According to DFT (PBE), rhombohedral ordered NaCl0.5Br0.5 (space group R-3m, rhombohedral) has an average volume per atom of 25 Å³ per atom.